Computed values

compound; symmetry; case; method; outward shift δz of outer Ga atoms with respect to mid-slab [Å]
GaFe4(1 1 0) slab; No. 87; top layer half a layer of Ga, then Fe; r²SCAN; 0.04